| Compound | System | Functional | Remark | Result |
|---|---|---|---|---|
| a-InZnO (In:Zn = 5:1) | O atom (bonded to 3 In and 1 Zn; 3.46 Å from the defect) at an O vacancy holding one H (charge +1; as H on metal; the missing O was bonded to 4 In; nearest metals In at 2.0 Å, In at 2.3 Å, In at 2.5 Å, In at 2.9 Å and Zn at 3.4 Å) | r2SCAN | such values missed their lab check; a learned potential made the glass | ¹⁷O NMR quadrupolar coupling parameter C_Q 2.63 MHz; quadrupolar asymmetry 0.54 |
| a-InGaO (In:Ga = 1:5) | O atom (bonded to 3 Ga at 1.86 to 1.93 Å), defect-free quenched configuration #6 | HSE06 on r²SCAN geometries | such values missed their lab check; a learned potential made the glass | ¹⁷O NMR quadrupolar coupling parameter C_Q 5.82 MHz |
| a-GaZnO (Ga:Zn = 2:1) | O atom (bonded to 2 Ga and 1 Zn; 2.70 Å from the defect) at interstitial H (charge -1; as H on metal; nearest metals Zn at 1.7 Å, Ga at 1.7 Å, Ga at 2.8 Å, Ga at 3.0 Å and Ga at 3.4 Å) | HSE06 on r²SCAN geometries | such values missed their lab check; a learned potential made the glass; usually not the lowest form at this charge | ¹⁷O NMR quadrupolar coupling parameter C_Q 5.31 MHz |
| In-Ga-Zn oxide (amorphous, 2:1:3 metal atomic ratio) | O atom (neighbours Ga at 1.85 Å (which has 4 O), Zn at 2.08 Å (4 O), Zn at 2.15 Å (4 O), In at 2.17 Å (6 O); 2.29 Å from the defect) at an O vacancy holding one H (charge +1; as H on metal; the missing O was bonded to 1 Ga and 2 Zn; nearest metals Ga at 1.8 Å, Zn at 1.9 Å, Zn at 2.1 Å, Zn at 2.9 Å and Ga at 3.3 Å) | r2SCAN | such values missed their lab check; a learned potential made the glass; the sign means little, as η is near 1 | ¹⁷O NMR quadrupolar coupling parameter C_Q 2.97 MHz; quadrupolar asymmetry 0.94 |
| In-Ga-Zn oxide (amorphous, 3:2:1 metal atomic ratio) | O atom (bonded to 1 In and 2 Ga; to 2 In and 2 Ga without the defect; 2.29 Å from the defect) at an O vacancy holding two H (charge 0; as two H on metals; the missing O was bonded to 2 In and 2 Ga; nearest metals Ga at 1.6 Å, Ga at 1.9 Å, In at 2.9 Å, In at 3.4 Å and In at 3.5 Å) | HSE06 on r²SCAN geometries | such values missed their lab check; a learned potential made the glass; includes a lasting rearrangement of the glass | ¹⁷O NMR quadrupolar coupling parameter C_Q 5.52 MHz |
| In-Ga-Zn oxide (amorphous, 1:3:6 metal atomic ratio) | O atom (bonded to 2 In and 2 Zn; 2.80 Å from the defect) at an O vacancy holding one H (charge +1; as H on metal; the missing O was bonded to 3 In and 1 Zn; nearest metals In at 2.2 Å, In at 2.5 Å, Zn at 2.5 Å, In at 2.5 Å and In at 3.0 Å) | LAK on r²SCAN geometries | such values missed their lab check; a learned potential made the glass | ¹⁷O NMR quadrupolar coupling parameter C_Q 2.70 MHz |
| In-Ga-Zn oxide (amorphous, 2:3:1 metal atomic ratio) | O atom (bonded to 3 In and 1 Ga; 2.88 Å from the defect) at interstitial H (charge +1; as a hydroxyl; nearest metals Ga at 2.4 Å, In at 2.5 Å, Ga at 2.5 Å, Ga at 2.8 Å and Ga at 3.0 Å) | HSE06 on r²SCAN geometries | such values missed their lab check; a learned potential made the glass; includes a lasting rearrangement of the glass | ¹⁷O NMR quadrupolar coupling parameter C_Q -3.09 MHz |
| In-Ga-Zn oxide (amorphous, 10:1:1 metal atomic ratio) | O atom (bonded to 2 In and 1 Ga at 1.85 to 2.20 Å), defect-free quenched configuration #7 | r2SCAN | such values missed their lab check; a learned potential made the glass | ¹⁷O NMR quadrupolar coupling parameter C_Q 5.25 MHz; quadrupolar asymmetry 0.65 |
| a-InZnO (In:Zn = 1:1) | O atom (bonded to 3 In and 1 Zn; 3.19 Å from the defect) at interstitial H (charge +1; as a hydroxyl; nearest metals In at 2.4 Å, Zn at 2.4 Å, In at 2.7 Å, Zn at 2.7 Å and In at 2.7 Å) | LAK on r²SCAN geometries | such values missed their lab check; a learned potential made the glass | ¹⁷O NMR quadrupolar coupling parameter C_Q -2.79 MHz |
| amorphous In-Ga-Zn oxide (In:Ga:Zn = 1:4:1) | O atom (bonded to 2 Ga and 1 Zn; 3.07 Å from the defect) at interstitial H (charge -1; as a hydroxyl; nearest metals Zn at 2.3 Å, Ga at 2.3 Å, In at 2.5 Å, Ga at 2.8 Å and Ga at 3.0 Å) | r2SCAN | such values missed their lab check; a learned potential made the glass; metals trap two of the electrons, and in HSE06 such forms are almost never as stable as charge +1 | ¹⁷O NMR quadrupolar coupling parameter C_Q 6.27 MHz; quadrupolar asymmetry 0.71 |
| amorphous In-Ga-Zn oxide (In:Ga:Zn = 1:3:2) | O atom (bonded to 2 Ga and 1 Zn; 3.21 Å from the defect) at an O vacancy holding one H (charge -1; as H on metal; the missing O was bonded to 2 Ga and 1 Zn; nearest metals Ga at 1.5 Å, Ga at 1.7 Å, Zn at 2.3 Å, Ga at 3.2 Å and Ga at 3.3 Å) | LAK on r²SCAN geometries | such values missed their lab check; a learned potential made the glass; metals trap two of the electrons, and in HSE06 such forms are almost never as stable as charge +1 | ¹⁷O NMR quadrupolar coupling parameter C_Q 4.17 MHz |
| amorphous Ga₂O₃ | O atom (neighbours Ga at 1.83 Å (which has 4 O), Ga at 1.89 Å (4 O), Ga at 1.98 Å (5 O); 2.41 Å from the defect) at interstitial H (charge -1; as H on metal; nearest metals Ga at 1.6 Å, Ga at 1.8 Å, Ga at 3.3 Å, Ga at 3.3 Å and Ga at 3.4 Å) | LAK on r²SCAN geometries | such values missed their lab check; a learned potential made the glass; usually not the lowest form at this charge | ¹⁷O NMR quadrupolar coupling parameter C_Q 4.61 MHz; quadrupolar asymmetry 0.58 |
| amorphous Ga-Zn oxide (Ga:Zn = 5:1) | O atom (neighbours Ga at 1.87 Å (which has 4 O), Ga at 1.88 Å (4 O), Zn at 1.93 Å (4 O); 2.53 Å from the defect) at an O vacancy (charge 0; the missing O was bonded to 2 Ga and 1 Zn; nearest metals Ga at 1.6 Å, Ga at 1.6 Å, Zn at 2.3 Å, Ga at 2.9 Å and Ga at 3.2 Å) | LAK on r²SCAN geometries | such values missed their lab check; a learned potential made the glass | ¹⁷O NMR quadrupolar coupling parameter C_Q 5.37 MHz; quadrupolar asymmetry 0.38 |
| a-InZnO (In:Zn = 1:5) | O atom (bonded to 2 In and 1 Zn; 3.28 Å from the defect) at two interstitial H from a split H2 (charge 0; as one H on metal and a hydroxyl; the metals nearest to either H are Zn at 1.7 Å, Zn at 1.7 Å, Zn at 2.3 Å, Zn at 2.4 Å and Zn at 2.6 Å) | r2SCAN | such values missed their lab check; a learned potential made the glass | ¹⁷O NMR quadrupolar coupling parameter C_Q 4.70 MHz; quadrupolar asymmetry 0.36 |
| amorphous In-Zn oxide (In:Zn = 1:2) | O atom (bonded to 3 Zn; 3.12 Å from the defect) at interstitial H (charge -1; as H on metal; nearest metals Zn at 1.6 Å, Zn at 1.7 Å, Zn at 3.2 Å, Zn at 3.2 Å and Zn at 3.2 Å) | HSE06 on r²SCAN geometries | such values missed their lab check; a learned potential made the glass; usually not the lowest form at this charge | ¹⁷O NMR quadrupolar coupling parameter C_Q 2.91 MHz |
| amorphous InGaZnO4 | O atom (bonded to 1 In and 2 Zn; to 1 In and 3 Zn without the defect; 2.93 Å from the defect) at an O vacancy with one H 2.2 Å away (charge -1; as H on metal; the missing O was bonded to 1 Ga and 2 Zn; the metals nearest to the vacant site are Zn at 1.6 Å, Ga at 1.7 Å, Zn at 1.7 Å, Zn at 2.7 Å and Zn at 3.3 Å) | HSE06 on r²SCAN geometries | such values missed their lab check; a learned potential made the glass; it may ionize in a larger cell; metals trap two of the electrons, and in HSE06 such forms are almost never as stable as charge +1 | ¹⁷O NMR quadrupolar coupling parameter C_Q 5.51 MHz |
| a-InGaO (In:Ga = 1:2) | O atom (bonded to 3 Ga; 2.69 Å from the defect) at an O vacancy holding two H (charge +2; as one H on metal and a hydroxyl; the missing O was bonded to 2 Ga; nearest metals Ga at 1.8 Å, Ga at 2.0 Å, Ga at 2.7 Å, In at 3.3 Å and In at 3.5 Å) | HSE06 on r²SCAN geometries | such values missed their lab check; a learned potential made the glass | ¹⁷O NMR quadrupolar coupling parameter C_Q 5.98 MHz |
| a-InGaO (In:Ga = 1:1) | O atom (bonded to 1 In and 2 Ga at 1.83 to 2.05 Å), defect-free quenched configuration #8 | HSE06 on r²SCAN geometries | such values missed their lab check; a learned potential made the glass | ¹⁷O NMR quadrupolar coupling parameter C_Q 4.75 MHz |
| In-Ga-Zn oxide (amorphous, 5:1:6 metal atomic ratio) | O atom (bonded to 2 In and 2 Zn; 4.00 Å from the defect) at interstitial H (charge -1; as a hydroxyl; nearest metals Zn at 2.4 Å, Zn at 2.4 Å, In at 2.6 Å, In at 2.7 Å and Ga at 3.1 Å) | LAK on r²SCAN geometries | such values missed their lab check; a learned potential made the glass; it may ionize in a larger cell; metals trap two of the electrons, and in HSE06 such forms are almost never as stable as charge +1 | ¹⁷O NMR quadrupolar coupling parameter C_Q -2.64 MHz |
| In-Ga-Zn oxide (amorphous, 2:1:2 metal atomic ratio) | O atom (bonded to 2 In and 1 Ga; 3.09 Å from the defect) at an O vacancy (charge +2; the missing O was bonded to 2 In and 1 Ga; nearest metals Ga at 2.0 Å, In at 2.4 Å, In at 2.4 Å, Zn at 3.1 Å and Ga at 3.3 Å) | LAK on r²SCAN geometries | such values missed their lab check; a learned potential made the glass | ¹⁷O NMR quadrupolar coupling parameter C_Q 4.73 MHz |
| a-GaZnO (Ga:Zn = 1:1) | O atom (bonded to 2 Ga and 1 Zn at 1.77 to 2.14 Å), defect-free quenched configuration #4 | HSE06 on r²SCAN geometries | such values missed their lab check; a learned potential made the glass | ¹⁷O NMR quadrupolar coupling parameter C_Q -5.20 MHz |
| In-Ga-Zn oxide (amorphous, 3:1:1 metal atomic ratio) | O atom (bonded to 3 In and 1 Zn; 3.45 Å from the defect) at an O vacancy (charge +2; the missing O was bonded to 3 In; nearest metals In at 2.4 Å, In at 2.5 Å, In at 3.0 Å, Zn at 3.1 Å and In at 3.2 Å) | r2SCAN | such values missed their lab check; a learned potential made the glass | ¹⁷O NMR quadrupolar coupling parameter C_Q -2.07 MHz; quadrupolar asymmetry 0.42 |
| In-Ga-Zn oxide (amorphous, 2:1:1 metal atomic ratio) | O atom (neighbours Ga at 1.93 Å (which has 4 O), Zn at 1.95 Å (4 O), In at 2.14 Å (6 O); 2.53 Å from the defect) at an O vacancy holding one H (charge -1; as H on metal; the missing O was bonded to 1 In, 1 Ga and 1 Zn; nearest metals Zn at 1.5 Å, Ga at 1.8 Å, In at 2.0 Å, Ga at 2.7 Å and Zn at 3.5 Å) | LAK on r²SCAN geometries | such values missed their lab check; a learned potential made the glass; the structure isn't a minimum in HSE06; it may ionize in a larger cell; metals trap two of the electrons, and in HSE06 such forms are almost never as stable as charge +1 | ¹⁷O NMR quadrupolar coupling parameter C_Q 4.03 MHz; quadrupolar asymmetry 0.37 |
| a-InGaO (In:Ga = 2:1) | O atom (bonded to 3 In and 1 Ga; 3.10 Å from the defect) at interstitial H (charge +1; as a hydroxyl; nearest metals In at 2.5 Å, In at 2.5 Å, In at 2.8 Å, In at 3.0 Å and In at 3.1 Å) | LAK on r²SCAN geometries | such values missed their lab check; a learned potential made the glass; the sign means little, as η is near 1 | ¹⁷O NMR quadrupolar coupling parameter C_Q 2.77 MHz |
| a-InGaO (In:Ga = 3:1) | O atom (bonded to 4 In; 3.63 Å from the defect) at an O vacancy holding one H (charge +1; as H on metal; the missing O was bonded to 3 In and 1 Ga; nearest metals Ga at 2.0 Å, In at 2.1 Å, In at 2.2 Å, In at 2.4 Å and In at 3.6 Å) | HSE06 on r²SCAN geometries | such values missed their lab check; a learned potential made the glass | ¹⁷O NMR quadrupolar coupling parameter C_Q 2.80 MHz |
| a-InZnO (In:Zn = 1:3) | O atom (bonded to 1 In and 3 Zn at 1.92 to 2.16 Å), defect-free quenched configuration #6 | r2SCAN | such values missed their lab check; a learned potential made the glass; the sign means little, as η is near 1 | ¹⁷O NMR quadrupolar coupling parameter C_Q 2.49 MHz; quadrupolar asymmetry 0.98 |
| In-Ga-Zn oxide (amorphous, 4:1:1 metal atomic ratio) | O atom (bonded to 3 In at 2.07 to 2.11 Å), defect-free quenched configuration #7 | r2SCAN | such values missed their lab check; a learned potential made the glass | ¹⁷O NMR quadrupolar coupling parameter C_Q 3.56 MHz; quadrupolar asymmetry 0.37 |
| a-GaZnO (Ga:Zn = 1:5) | O atom (bonded to 4 Zn; 2.95 Å from the defect) at interstitial H (charge +1; as a hydroxyl; nearest metals Zn at 2.3 Å, Zn at 2.5 Å, Zn at 2.5 Å, Zn at 2.6 Å and Zn at 2.7 Å) | LAK on r²SCAN geometries | such values missed their lab check; a learned potential made the glass | ¹⁷O NMR quadrupolar coupling parameter C_Q -2.49 MHz |
| a-GaZnO (Ga:Zn = 1:2) | O atom (bonded to 1 Ga and 2 Zn; 3.58 Å from the defect) at interstitial H (charge +1; as a hydroxyl; nearest metals Zn at 2.4 Å, Ga at 2.4 Å, Zn at 2.5 Å, Zn at 2.7 Å and Ga at 2.9 Å) | LAK on r²SCAN geometries | such values missed their lab check; a learned potential made the glass | ¹⁷O NMR quadrupolar coupling parameter C_Q 5.33 MHz |
| In-Ga-Zn oxide (amorphous, 1:1:4 metal atomic ratio) | O atom (bonded to 2 Ga and 1 Zn; 2.91 Å from the defect) at an O vacancy holding one H (charge +1; as H on metal; the missing O was bonded to 1 Ga and 2 Zn; nearest metals Ga at 1.8 Å, Zn at 2.1 Å, Zn at 2.8 Å, Zn at 3.2 Å and Zn at 3.3 Å) | LAK on r²SCAN geometries | such values missed their lab check; a learned potential made the glass | ¹⁷O NMR quadrupolar coupling parameter C_Q 4.52 MHz |
| a-InZnO (In:Zn = 2:1) | O atom (bonded to 2 In and 2 Zn; 2.94 Å from the defect) at interstitial H (charge -1; as a hydroxyl; nearest metals Zn at 2.4 Å, Zn at 2.7 Å, Zn at 2.7 Å, In at 2.8 Å and In at 2.9 Å) | r2SCAN | such values missed their lab check; a learned potential made the glass; it may ionize in a larger cell; metals trap two of the electrons, and in HSE06 such forms are almost never as stable as charge +1; includes a lasting rearrangement of the glass | ¹⁷O NMR quadrupolar coupling parameter C_Q -3.04 MHz; quadrupolar asymmetry 0.52 |